Simulation summary

Ca$_{7}$BeNb$_{8}$F$_{48}$ (P1) by r²SCAN (remark: the magnetic order is undecided) => total magnetic moment per atom 0.12 μ_B/atom
(11$\bar{2}$0) beryllium monosulfide surface (R3m) by r²SCAN => surface energy 0.64 J m-2
La$_{23}$EuCu$_{23}$ZnBi$_{32}$ (P1) by r²SCAN+rVV10 (remark: the magnetic order is undecided) => maximum magnetic moment on an individual atom 6.82 Bohr magnetons, saturation magnetization 0.04 T, energy change from FM to the most stable non-FM ordering 0.0 meV per magnetic atom
HfCr$_{2}$ (Fd$\bar{3}$m) by r²SCAN => V/N 15.6 Å^3/atom
Ti5Ga2 (P21/m), (112) surface by PBEsol => WF 4.14 eV
(100) AgCuO$_{2}$ surface (C2/m) by r²SCAN+U+rVV10 => WF 5.98 eV
Sr$_{2}$CeOsO$_{6}$ (P2$_{1}$/c) by r²SCAN => rigidity modulus 51 GPa, elastic modulus (E) 138 GPa
Ba$_{3}$Ti$_{2}$Nb$_{2}$O$_{12}$ (Pn$\bar{3}$m) by HSE06 => enthalpy of formation -3.04 eV per atom